DFT results

Ca2GaGeAs [P21/m]
functional: TM
DOS near E_F (about ±0.2 eV): 0.128 states/eV per atom

NiPtFe5Mn [Amm2]
functional: PBEsol+DMFT
largest local d moment surviving at long times in the paramagnet: 3.532 Bohr magnetons
instantaneous d-shell moment (maximum over sites): 3.697 Bohr magnetons